Simulation summary

| Compound | Method | Remark | Adatom binding energy relative to the free atom (negative = bound) [eV] |
|---|---|---|---|
| Na/Mo(100) (single adatom) | PBEsol | the same calculation in r2SCAN+rVV10 missed its lab check on metal adatoms | -1.989 |